DFT results

We ran DFT-HSE06 on In<sub>2</sub>Mg<sub>2</sub>O<sub>5</sub> (Cmcm, No. 63) and found that its volume is 11.0 A^3/atom. When AlNiNb<sub>6</sub> (Pm-3, No. 200) is calculated with DFT-r2SCAN, the volume is 16.8 A^3/atom. When PtFe<sub>2</sub>CuO<sub>4</sub> (R-3m, No. 166) is calculated with r2SCAN+U, the volume is 11.5 A^3/atom. We ran an optimally tuned hybrid (PBE-based, with a spin-orbit correction) on Be<sub>5</sub>Te<sub>4</sub>S (Cc, No. 9) and found that its calculated optimally tuned hybrid-functional separation between the lowest direct gap and the fundamental gap is 0.54 eV. When HgAl2O4 (Fd-3m) is calculated with DFT-r2SCAN, the crystallographic density D<sub>x</sub> is 6.99 g/cm3, the ΔE vs. competing phases is 103 meV/atom and the cohesion energy is 5.09 eV per atom. We ran DFT-r2SCAN on copper zinc tin selenide(111) surface (I-42m, No. 121) and found that its surface energy is 0.46 J m⁻². When CaGa2N2 (P63/mmc) is calculated with DFT-HSE06, the calculated direct band gap is 2.42 eV and the calculated E<sub>g</sub>^SOC is 2.42 eV. We ran r2SCAN+rVV10 on CaMg2Bi6 (R-3m) (no spin) and found that its calculated band gap is 0.00 eV. When C40 niobium disilicide(10-10) surface is calculated with DFT-r2SCAN, the surface energy is 2.27 J m⁻². We ran DFT-r2SCAN on Ga<sub>3</sub>Ni<sub>3</sub>Ho<sub>14</sub> (P4<sub>2</sub>/nmc, No. 137) (remark: 4f moments left out) and found that its total magnetic moment per atom is 0.00 μ_B/atom. We ran DFT-r2SCAN on Pt<sub>2</sub>PdZr (P4/mmm, No. 123) and found that its total magnetic moment per atom is 0.00 μ_B/atom. We ran Boltzmann equation in r2SCAN on BeGeS<sub>2</sub>Cl<sub>2</sub> (I-42d, No. 122) (temperature: 300) and found that its mean phonon thermal conductivity at 300 K calculated with the r2SCAN functional is 1.14 W/(m K), its lowest principal lattice thermal conductivity at 300 K from the phonon Boltzmann equation with r2SCAN force constants is 1.07 W/(m K), its anisotropy factor κ<sub>lat</sub>(max)/κ<sub>lat</sub>(min) at T = 300 K from the BTE with the r2SCAN meta-GGA is 1.21, its average phonon linewidth-to-frequency ratio at 300 K from the Boltzmann transport equation with r2SCAN is 1.30 % and its proportion of κ<sub>L</sub> due to wave-like phonon tunnelling at 300 K (Boltzmann equation, r2SCAN) is 16.00 %. We ran r2SCAN with spin-orbit coupling on PbRa<sub>3</sub>O (P6<sub>3</sub>/mmc, No. 194) (temperature: 300, doping: 18) and found that its conductivity effective mass m<sub>c</sub>* at an electron concentration of 10¹⁸ cm⁻³ and 300 K is 0.41 m0, its (S²σ)_max for electron doping (CRTA, τ = 10 fs, T = 300 K) is 8.2 μW/(cm K²), its n-type PF_max (best axis, 300 K, τ = 10 fs) is 10.4 μW/(cm K²), its inertial effective mass at 300 K for hole doping of 10¹⁸ cm⁻³ is 0.2 m0, its maximum p-type power factor at 300 K (τ = 10 fs) is 3.3 μW/(cm K²) and its best-axis power factor S²σ at optimal hole doping at 300 K for a relaxation time of 10 fs is 4.3 μW/(cm K²). We ran r2SCAN+U with the gap of HSE06, with independent particles on Cu3TaO4 (I23) and found that its thin-film extinction coefficient (k) at λ = 193 nm is 1.10 and its index of refraction of the film at 193 nm is 1.81. We ran DFT-PBEsol on Os<sub>2</sub>YGe<sub>2</sub> (I4/mmm, No. 139) and found that its elastic shear modulus is 68 GPa and its Young's modulus is 179 GPa. We ran DFT-r2SCAN on ReV<sub>2</sub>H (I-4m2, No. 119) and found that its volume is 10.8 A^3/atom. When VTaCu<sub>4</sub>Li<sub>2</sub>S<sub>8</sub>(102) surface (P-42m, No. 111) is calculated with DFT-r2SCAN (remark: may be polar), the surface energy is 0.55 J m⁻². We ran AMSET without the carriers' screening of phonons (r2SCAN's bands fitted to HSE06's, with spin-orbit coupling) on Na2In2Bi2Sb5As (Pmn21) and found that its μ<sub>n</sub> from AMSET at 600 K and 10¹⁹ electrons/cm³ is 35 cm2/V·s. We ran r2SCAN+rVV10 on β-SrCN2 (R-3m) and found that its calculated band gap is 3.46 eV. We ran DFT-r2SCAN on Bi<sub>2</sub>CdK<sub>4</sub> (R-3m, No. 166) and found that its volume is 47.1 A^3/atom. When BeB2CN4 (I-42m) is calculated with DFT-r2SCAN, the K<sub>0</sub> is 364 GPa. We ran anisotropic Eliashberg theory in r2SCAN on La6YCd (R32) (spin-orbit: if heavy) and found that its anisotropic Migdal–Eliashberg critical temperature T<sub>c</sub> (r²SCAN, SOC-corrected where applicable) is 9.1 K. We ran DFT-r2SCAN on ZnCd<sub>2</sub>MgSb<sub>4</sub> (Pc, No. 7) and found that its volume is 27.9 A^3/atom. When the (101) surface of MgAu2O4 (I41) is calculated with DFT-r2SCAN (remark: may be polar), the surface energy is 1.45 J m⁻².